Computed values

monoclinic Au₂HgSnS₃Te [No. 8] / DFT (r2SCAN) (remark: without LO-TO splitting) / highest zone-center phonon frequency: 344 cm⁻¹
cubic MnCo₂Al [No. 225], (001)-plane biaxial strain: +1.6% / r2SCAN-L / density of states within about 0.2 eV of the Fermi level: 0.565 states/eV per atom / mean Fermi velocity: 1.695 10⁵ m/s / spin polarisation near the Fermi level: 65.29 % / largest spin moment on one atom: 2.762 μB / energy relative to the unstrained cell: 1.727 meV/atom / mean in-plane stress, positive in tension: 3.631 GPa
monoclinic C₆N₄ [No. 14], under an applied pressure of 1 GPa / HSE06+D3(BJ) / calculated smallest direct gap: 3.087 eV
Cd4Hg2S3TeSe2 [Cm] / evGW0@r2SCAN / calculated band gap: 0.79 eV
tetragonal ZrTi₂Pd [No. 123] / DFT (LDA) / density of states within about 0.2 eV of the Fermi level: 0.920 states/eV per atom / mean Fermi velocity: 2.925 10⁵ m/s
tetragonal InScCu₂O₂Te₂ [No. 99] / DFT-PBEsol / formation energy: -1.16 eV per atom
tetragonal MgTiPt₂ [No. 123] / DFT-PBEsol / elastic constant C13: 115.3 GPa / elastic constant C33: 247.0 GPa / elastic constant C44: 99.66 GPa / largest spin moment on one atom: 0.256 μB / Drude plasma energy (mean over directions): 4.999 eV / Drude plasma energy (in the basal plane): 4.456 eV
MgZnSeTe [Cc] / DFT (LDA) / volume: 26.2 Å³ per atom
tetragonal Li₅PS [No. 123], +0.8% [001] uniaxial strain / rev-vdW-DF2 / volume: 14.2 Å³ per atom
tetragonal Hf₃RuIn₂ [No. 123] / PET-OMAD-S (machine-learned potential) / shear modulus (Hill average): 42.10 GPa / Young's modulus (Hill average): 112.2 GPa / elastic constant C11: 193.6 GPa / elastic constant C12: 58.22 GPa / elastic constant C13: 89.19 GPa / elastic constant C33: 148.4 GPa
Hf4GaPbAs6 [I-42m] / DFT (LDA) / density of states within about 0.4 eV of the Fermi level: 0.388 states/eV per atom
orthorhombic ScHf₄Ti [No. 38] / r2SCAN+SOC / formation energy: 0.01 eV per atom